hybrid DFT (HSE06) run on paramontroseite VO2 (space group Pnma), Cl substituting for O (site 1 of 2), 1 in 16 (remark: doubtful: it includes the strain energy of another functional's geometry) finished: ΔE_sub = 2.31 eV
r2SCAN+D3(BJ)-ATM run on Al3Ga4InP8 (space group P-42m, no. 111), substitutional Sb impurity at the P site (Sb_P) (next to 1 Al, 2 Ga and 1 In), 1 out of 16 finished: ΔE_sub = 1.19 eV
DFT (r2SCAN) run on Sc5Si3 (space group P63/mcm), Ta substituting for Sc (8-fold site), 1 in 30 finished: ΔE_sub = 0.76 eV
PET-MAD-S 1.6 (machine-learned potential) run on A15 SnTa3, substitutional Cu impurity at the Ta site (Cu_Ta), 1 out of 24 finished: ΔE_sub = 1.17 eV
DFT-PBEsol run on chalcopyrite CuAlS2 (space group I-42d), Ti substituting for Cu, 1 in 8 finished: ΔE_sub = 1.20 eV
PET-OMat-S (machine-learned potential) run on ordered La4As2.5P0.5 (space group I-4, no. 82), substitutional Zr impurity at the La site (Zr_La) (9-fold site), 1 out of 16 finished: ΔE_sub = 1.17 eV
PET-OMat-S (machine-learned potential) run on AgNiTi (space group I4mm, no. 107), substitutional Al impurity at the Ni site (Al_Ni), 1 out of 9 finished: ΔE_sub = 0.44 eV
optB88-vdW run on Pt3Se8Ta (space group P-3m1, no. 164), substitutional Cl impurity at the Se site (Cl_Se) (site 2 of 4), 1 out of 24 (remark: doubtful: it includes the strain energy of another functional's geometry) finished: ΔE_sub = 0.05 eV
PET-OMat-S (machine-learned potential) run on CuSc6Te2 (space group P-62m, no. 189), substitutional I impurity at the Te site (I_Te), 1 out of 6 finished: ΔE_sub = 1.32 eV
DFT-PBEsol run on NiV7 (space group I4/mmm, no. 139), substitutional Mn impurity at the Ni site (Mn_Ni), 1 out of 4 finished: ΔE_sub = -0.37 eV
PET-OMat-S (machine-learned potential) run on B2Ir3U (space group P6/mmm, no. 191), substitutional Fe impurity at the Ir site (Fe_Ir), 1 out of 18 finished: ΔE_sub = 0.27 eV
DFT (r2SCAN) run on Co4RhTa (space group F-43m, no. 216), substitutional Mo impurity at the Ta site (Mo_Ta), 1 out of 4 (remark: doubtful) finished: ΔE_sub = 1.05 eV